## TaB2 (space group P6/mmm), F migration by the interstitial mechanism
DFT-r2SCAN results
remark: not checked against measurements; the real crystal is probably full of vacancies, unlike this ideal one
migration energy for three-dimensional diffusion excluding zero-point energy: 1.11 eV
Em (3D diffusion, with ZPE): 1.09 eV

## Ti (space group P6_3/mmc, no. 194), S_i diffusion
r2SCAN+rVV10 on rescaled r2SCAN geometries results
remark: not checked against measurements
migration energy for three-dimensional diffusion excluding zero-point energy: 1.54 eV
activation energy for three-dimensional migration including r2SCAN zero-point energy: 1.52 eV

## titanium silicide Ti5Si3 (space group P6_3/mcm, no. 193), S_i diffusion
RPBE on rescaled r2SCAN geometries results
remark: not checked against measurements; a lower path may have been missed
migration energy for three-dimensional diffusion excluding zero-point energy: 5.76 eV
activation energy for three-dimensional migration including r2SCAN zero-point energy: 5.74 eV

## hafnium boride HfB2 (space group P6/mmm, no. 191), C_i diffusion
PBEsol on rescaled r2SCAN geometries results
remark: not checked against measurements
migration energy for three-dimensional diffusion excluding zero-point energy: 1.97 eV
activation energy for three-dimensional migration including r2SCAN zero-point energy: 1.92 eV

## CoSi (space group P213), He migration by the interstitial mechanism
r2SCAN+rVV10 on rescaled r2SCAN geometries results
remark: not checked against measurements
migration energy for three-dimensional diffusion excluding zero-point energy: 0.28 eV
activation energy for three-dimensional migration including r2SCAN zero-point energy: 0.26 eV

## Ti2CN (space group I4_1/amd, no. 141), F_i diffusion, at the energy minimum F displaces one N atom and sits on its lattice site
RPBE on rescaled r2SCAN geometries results
remark: not checked against measurements; the lowest interstitial has a host atom off its site, which may take a high barrier to reach; in the undisturbed crystal it would dissolve less, bind to vacancies much more strongly and perhaps move faster; reaching this path from the most stable site may cost more
migration energy for three-dimensional diffusion excluding zero-point energy: 2.34 eV
activation energy for three-dimensional migration including r2SCAN zero-point energy: 2.34 eV

## ScAl (space group Pm-3m), B migration by the interstitial mechanism
RPBE on rescaled r2SCAN geometries results
remark: not checked against measurements; the whole cell distorts at a saddle, so it may depend much on the cell's size
migration energy for three-dimensional diffusion excluding zero-point energy: 0.71 eV
activation energy for three-dimensional migration including r2SCAN zero-point energy: 0.66 eV

## titanium silicide TiSi (space group Pnma, no. 62), P_i diffusion
DFT-r2SCAN results
remark: not checked against measurements
migration energy for three-dimensional diffusion excluding zero-point energy: 2.21 eV
Em (3D diffusion, with ZPE): 2.20 eV